DFT results

Task: estimate the DFT (LDA) result for a (0001)-oriented surface of boron subphosphide (B<sub>6</sub>P) in R-3m (7.9 Å film).
Answer: surface energy 3.18 J m-2

Task: estimate the DFT-PBEsol result for the TaNbN(100) surface in P4/nmm (6.2 Å film).
Answer: surface energy 2.70 J m-2

Task: estimate the DFT (LDA) result for the Ru<sub>3</sub>Co(001) surface in C2/m (4.6 Å film) (remark: doubtful: it includes the strain energy of another functional's geometry).
Answer: surface energy 3.50 J m-2

Task: estimate the DFT-PBEsol result for the (11-20) surface of AlB2-type ZrB2 in P6/mmm (4.7 Å film).
Answer: surface energy 3.66 J m-2

Q: What does DFT-PBE give for the (101) surface of Ca3Cu2O4Cl2 in I4/mmm (7.6 Å film)?
A: The surface energy is 0.73 J m-2.

As measured, SiO2 (phase not stated) has a mean surface energy of 0.287 J/m² (surface free energy in vacuo).
Q: What does DFT (LDA) give for a (100)-oriented surface of stishovite (silica) (18.9 Å film) (remark: doubtful: it includes the strain energy of another functional's geometry)?
A: The surface energy is 1.65 J m-2.

Task: estimate the revTPSS result for the rutile tin dioxide(001) surface in P4<sub>2</sub>/mnm (4.8 Å film) (remark: doubtful: it includes the strain energy of another functional's geometry).
Answer: surface energy 2.18 J m-2

Q: What does DFT-PBE give for the (100) surface of RuSeTe in Pmn21 (3.9 Å film)?
A: The surface energy is 0.79 J m-2.

Task: estimate the PET-OMat-S (machine-learned potential) result for the ordered MnP<sub>0.5</sub>As<sub>0.5</sub>(010) surface in Pmc2<sub>1</sub> (11.8 Å film).
Answer: surface energy 1.76 J m-2

Q: What does PET-OMat-S (machine-learned potential) give for a (110)-oriented surface of dreyerite (bismuth vanadate) (10.5 Å film)?
A: The surface energy is 0.47 J m-2.

Task: estimate the PET-MAD-S 1.6 (machine-learned potential) result for the ordered AlP<sub>0.5</sub>Sb<sub>0.5</sub>(11-20) surface in P3m1 (6.1 Å film).
Answer: surface energy 0.62 J m-2

Q: What does DFT-PBE give for the CeFeCoP<sub>2</sub>(100) surface in I-4m2 (7.5 Å film) (remark: doubtful)?
A: The surface energy is 1.60 J m-2.